DFT results

At the r2SCAN level, KAg3Cl5F (space group Amm2, #38) (remark: doubtful: the cell and its end members may not have kept one structure) shows an energy of mixing ΔE_mix (reference states: KAg3Cl6 and KAg3F6, both in space group Cmmm) of 18.22 meV atom⁻¹.